Computed values

Sr2Ca3Si2N6 in C2/m, No. 12 was studied in DD-r2SCANH with spin-orbit coupling, where its lowest direct band-to-band transition energy minus band gap in DD-r2SCANH equals 0.32 eV.
Within DD-r2SCANH with spin-orbit coupling, cadmium orthoborate (Cd3(BO3)2) in Pnnm, No. 58 is found to have a lowest direct band-to-band transition energy minus band gap in DD-r2SCANH of 0.00 eV.
GaPaSe4 in C2/m, No. 12 was studied in DD-r2SCANH with spin-orbit coupling, where its lowest direct band-to-band transition energy minus band gap in DD-r2SCANH equals 0.01 eV.
Within DD-r2SCANH with spin-orbit coupling, CsCuZrSe2S in Cmcm is found to have a lowest direct band-to-band transition energy minus band gap in DD-r2SCANH of 0.00 eV.
Within DD-r2SCANH with spin-orbit coupling, K2Pb2Ti2O7 in P-3, No. 147 is found to have a lowest direct band-to-band transition energy minus band gap in DD-r2SCANH of 0.16 eV.
zinc uranate (ZnUO4) in P21/c, No. 14 was studied in DD-r2SCANH with spin-orbit coupling, where its lowest direct band-to-band transition energy minus band gap in DD-r2SCANH equals 0.07 eV.
Within DD-r2SCANH with spin-orbit coupling, NaLaSe2 in I41/amd, No. 141 is found to have a lowest direct band-to-band transition energy minus band gap in DD-r2SCANH of 0.00 eV.
Within DD-r2SCANH with spin-orbit coupling, InAl3Sb4 in I-42m, No. 121 is found to have a lowest direct band-to-band transition energy minus band gap in DD-r2SCANH of 0.19 eV.
beta-silicon nitride was studied in DD-r2SCANH, where its lowest direct band-to-band transition energy minus band gap in DD-r2SCANH equals 0.25 eV.
Within DD-r2SCANH with spin-orbit coupling, HfMo2O8 in P-3m1 is found to have a lowest direct band-to-band transition energy minus band gap in DD-r2SCANH of 0.05 eV.
Within DD-r2SCANH with spin-orbit coupling, Tl8TiO6 in R-3, No. 148 is found to have a lowest direct band-to-band transition energy minus band gap in DD-r2SCANH of 0.42 eV.
Within DD-r2SCANH with spin-orbit coupling, monoclinic Sr2CaWO6 is found to have a lowest direct band-to-band transition energy minus band gap in DD-r2SCANH of 0.04 eV.
Within DD-r2SCANH with spin-orbit coupling, OsIrSiP7 in P1, No. 1 is found to have a lowest direct band-to-band transition energy minus band gap in DD-r2SCANH of 0.13 eV.
MgHg2CdTe4 in I-42m, No. 121 was studied in DD-r2SCANH with spin-orbit coupling, where its lowest direct band-to-band transition energy minus band gap in DD-r2SCANH equals 0.00 eV.
Li4CaO3 in R-3m was studied in DD-r2SCANH, where its lowest direct band-to-band transition energy minus band gap in DD-r2SCANH equals 0.39 eV.
zinc hexafluorostannate (ZnSnF6) in R-3, No. 148 was studied in DD-r2SCANH with spin-orbit coupling, where its lowest direct band-to-band transition energy minus band gap in DD-r2SCANH equals 0.00 eV.
Within DD-r2SCANH with spin-orbit coupling, Ca3PbSe4 in I4/mmm is found to have a lowest direct band-to-band transition energy minus band gap in DD-r2SCANH of 0.00 eV.
Within DD-r2SCANH with spin-orbit coupling, Sr3LaH9 in Pmma is found to have a lowest direct band-to-band transition energy minus band gap in DD-r2SCANH of 0.00 eV.
MgGaBr3 in Pnma, No. 62 was studied in DD-r2SCANH with spin-orbit coupling, where its lowest direct band-to-band transition energy minus band gap in DD-r2SCANH equals 0.54 eV.
Within DD-r2SCANH, Li2CaMgAl2N4 in P21 is found to have a lowest direct band-to-band transition energy minus band gap in DD-r2SCANH of 0.00 eV.
Within DD-r2SCANH with spin-orbit coupling, In2GaAlAs4 in R3m, No. 160 is found to have a lowest direct band-to-band transition energy minus band gap in DD-r2SCANH of 0.00 eV.
Within DD-r2SCANH with spin-orbit coupling, AlGeSe in R-3m, No. 166 is found to have a lowest direct band-to-band transition energy minus band gap in DD-r2SCANH of 0.35 eV.
Within DD-r2SCANH with spin-orbit coupling, Zn7Ge(SH)12Cl4 in C2 is found to have a lowest direct band-to-band transition energy minus band gap in DD-r2SCANH of 0.01 eV.
Within DD-r2SCANH with spin-orbit coupling, gallium(III) sulfide (Ga2S3) in P63cm, No. 185 is found to have a lowest direct band-to-band transition energy minus band gap in DD-r2SCANH of 0.00 eV.